First-principles data

Crystal; Space group; Case; Theory; Remark; Result
otherwise H-passivated (110) surface of Si; -; band of the symmetric Si-H stretch of SiH2 bonded to C and Si (one mode per cell) at the reacting site before the step SiH2CH3* → SiH* + CH4(g) (at two bonded surface atoms (Si-SiH2CH3 and Si-H)), 1.3 nm² per periodic cell; rev-vdW-DF2; -; harmonic frequency ω 2128 cm⁻¹
α-quartz silica; P3_221; Ge-Al pair (GeSi–AlSi), charge -1, C1 symmetry, local vibrational mode: the only one, mostly of atoms other than the defect's Al, in a phonon gap; r2SCAN; its lab check passed, but had no case like this; "harmonic frequency ω 959 cm⁻¹; harmonic LVM frequency with one ¹⁶O located 1.74 Å from the defect Al replaced by ¹⁸O 916 cm⁻¹"